Computed values

[GLLB-SC] Ge2As2Te5 [P-3m1], +2% uniaxial strain along [11-20]: hole mass (harmonic mean over directions) = 0.127 m_e
[GGA-PBE] FeCoHfSi2 [Pbcm]: volume = 13.0 Å³ per atom